Computed values

Cr2FeAl (space group #216); SevenNet-0 (machine-learned potential); isotropic aggregate V_P 5.429 km s⁻¹; transverse elastic wave velocity in the polycrystal 1.898 km s⁻¹; Debye temperature (elastic) 281.0 K
Ti4Pd2SiGe3 (space group Amm2); GGA-PBEsol; isotropic aggregate V_P 6.201 km s⁻¹; transverse elastic wave velocity in the polycrystal 3.507 km s⁻¹; Debye temperature (elastic) 469.0 K
Zr4Pt2NiPd (space group Pm); GGA-PBEsol; isotropic aggregate V_P 4.580 km s⁻¹; transverse elastic wave velocity in the polycrystal 2.016 km s⁻¹; Debye temperature (elastic) 258.2 K
Co2NiCu (space group R3m); GGA-PBEsol; isotropic aggregate V_P 6.100 km s⁻¹; transverse elastic wave velocity in the polycrystal 3.259 km s⁻¹; Debye temperature (elastic) 493.4 K